First-principles data

Crystal  Symmetry  Case  Functional  Result
TiSn₂NbSe₈  P3m1  -  M06-SX  theoretical electronic band gap 0.00 eV
RaMnTeO₆  P312  P = 2 GPa  AK13  magnetization M 0.33 μ_B/atom